First-principles data

We ran rev-vdW-DF2 on the dissociation of adsorbed O₂ into 2 O adatoms on Ru(0001) with C₂H₅ preadsorbed at 2.9 nm⁻² (simulation cell of 1.02 nm² in the surface plane) (remark: this method missed its lab check on clean surfaces' barriers; the layer rearranges into a higher form than its reference, and a lower one may exist; the search may have missed a lower arrangement of the layer; no saddle, as the path falls straight to the products) and found that its peak energy of the proposed pathway relative to the adsorbed products at infinite separation is 4.03 eV.
We ran rev-vdW-DF2 on the reaction CHC* → C2* + H* on Mo(110) precovered with 14.3 O per nm² (1.12 nm² cell) (remark: this method missed its lab check on clean surfaces' barriers; the surface itself rearranges; the layer rearranges into a higher form than its reference, and a lower one may exist; an adsorbed atom has sunk below the surface; the search may have missed a lower arrangement of the layer; no saddle, and the path may rise further) and found that its peak energy of the proposed pathway relative to the adsorbed products at infinite separation is 1.90 eV.